Simulation summary

[DFT-r2SCAN] Ni3Ge2 (space group P2/c), As substituting for Ge (6-fold site), 1 in 12: lattice constant a = 3.772 angstrom, unit-cell parameter b = 6.711 angstrom, c = 4.958 angstrom, mean dopant–neighbour distance over the 6 closest atoms = 2.358 angstrom, ΔV_atom/V_atom = 0.295 %
[DFT-PBEsol] UCuBi2 (space group P4/nmm), (100) surface plane, film thickness 9.0 Å (remark: not the ground state): surface energy σ = 0.95 J m⁻²
[MACE-MPA-0 (machine-learned potential)] NiAgCu4 (space group P-3m1): lowest zone-centre optic mode frequency (negative when imaginary) = 47.60 1/cm
[PBEsol+U] Li3UO4 (space group I4/mmm): cell volume per atom = 10.4 Å³ per atom
[DFT-r2SCAN] LaY4As5 (space group C2/m): calculated energy band gap = 0.00 eV
[DFT-r2SCAN] Mg2ScZn (space group P4mm): lattice constant a = 3.179 angstrom, c = 8.069 angstrom
[DFT-PBEsol] MgIrCuAl (space group F-43m), Ir-site Pd, sublattice concentration 1/8: substitution energy E_sub = -0.31 eV
[r2SCAN+SOC] TiNbSi (space group P31m), W substituting for Ti, 1 in 9 (remark: doubtful: it includes the strain energy of another functional's geometry): substitution energy E_sub = 1.27 eV
[r2SCAN+SOC] Sr3In4Ga2 (space group C2/m), (010) surface plane, film thickness 7.3 Å (remark: doubtful: it includes the strain energy of another functional's geometry): surface energy σ = 0.75 J m⁻²
[DFT-r2SCAN] AgBiF4 (space group P4/mmm): single-crystal elastic constant C44 = 16.95 GPa, Poisson's ratio from the Hill-averaged bulk and shear moduli = 0.356, isotropic aggregate VP = 4.022 km s⁻¹, transverse elastic wave velocity in the polycrystal = 1.904 km s⁻¹, Debye temperature derived from elastic moduli = 257.6 K
[DFT-PBEsol] Hf3Zr4TaN8 (space group R-3m), Ti substituting for Zr (site 1 of 2), 1 in 8: substitution energy E_sub = 0.43 eV
[DFT-HSE06] TiSi2C3 (space group P3m1), neutral Si-on-C antisite defect (next to 1 Si and 3 Ti), 54-atom supercell: calculated maximum bandgap in the neighbourhood of the Fermi energy = 1.521 eV, calculated energy gap between occupied and unoccupied states = 1.521 eV
[HSE03] Zr2Co2Au (space group P4/mbm), (100) surface plane, film thickness 3.4 Å: electron work function = 3.91 eV
[HISS] ScCoC2 (space group P4/nmm), (100) surface, 15.0 Å film: density of states within about 0.2 eV of the Fermi energy = 0.113 states/eV per atom
[DFT-r2SCAN] beta-HgS (space group F-43m), Mn substituting for Hg, 1 in 16: substitution energy E_sub = -1.77 eV
[DFT-r2SCAN] ScIn4AlN6 (space group P3m1): lattice constant a = 3.464 angstrom, c = 16.77 angstrom